Computed values

Hf(OH)₃ → Hf(OH)₂ + OH (gas phase) by ωB97M-V//ωB97X-D3(BJ) (remark: not checked against measurements) => bond dissociation energy at 0 K 5.34 eV
an extra La atom in amorphous Ga2O3, Fermi level at mid-gap by HSE06 on r2SCAN geometries (remark: not checked against measurements; a learned potential made the glass) => most stable charge state 3 e
W(110) (clean surface), (cyclopentadienyl)tris(dimethylamido)hafnium adsorbed on a full inhibitor layer of benzaldehyde (bound by benzaldehyde → C7H5O* + ½ H2; 2.0 per nm²), 1.48 nm² surface unit cell by r2SCAN+rVV10 => shortest distance from the molecule's H to an inhibitor's O 2.35 Å, height of the precursor's Hf above the undisturbed layer's top heavy atom 3.6 Å, net Bader charge of the adsorbed molecule 0.00 e
gas-phase reaction La(SH)₃⁻ → La(SH)₂⁻ + SH by ωB97M-V//ωB97X-D3(BJ) (remark: not checked against measurements; a ground state's spin is unsure) => dissociation energy at 0 K 4.04 eV
the reaction SiH2F* → SiH2* + F* on Si-terminated hexagonal MoSi2(10-11) by r2SCAN+rVV10//rev-vdW-DF2 (remark: the same calculation in rev-vdW-DF2 missed its lab check; the surface itself rearranges; a pose with a barely broken bond is lower; further bonds break past the saddle) => activation barrier from the adsorbed reactant 0.05 eV
BaCu₈As₄ (I4/m), geometry optimized at the r²SCAN level by r2SCAN + Boltzmann transport with a constant mean free path (remark: this method missed its lab check; so anisotropic that a polycrystal's value can lie far from the mean) => apparent carrier density from the size of the mean Hall coefficient at 295 K 1.62 ×10²² cm⁻³, Hall mobility at 295 K per nm of mean free path 1.70 cm²/(V s)
an isolated pair of neutral Ar and Sb atoms, lowest electronic state found, head-on collision, by centre-of-mass energy by scalar-relativistic r2SCAN (remark: not checked against measurements) => distance of closest approach (at 1 eV) 2.645 Å, distance of closest approach (at 3 eV) 2.166 Å, distance of closest approach (at 10 eV) 1.758 Å, distance of closest approach (at 30 eV) 1.455 Å, distance of closest approach (at 100 eV) 1.130 Å, distance of closest approach (at 300 eV) 0.843 Å
elementary step CH₂NH* + * → CHNH* + H* on NiSi₂(111) with Si termination by harmonic transition-state theory on RPBE//rev-vdW-DF2 => log10 of the forward rate constant in s⁻¹ (200 °C) 3.7, log10 of the forward rate constant in s⁻¹ (300 °C) 5.3, log10 of the forward rate constant in s⁻¹ (400 °C) 6.4, log10 of the backward rate constant in s⁻¹ (300 °C, per site at unit coverages) 9.0, log10 of the reaction probability per collision from the gas (300 °C) -5.7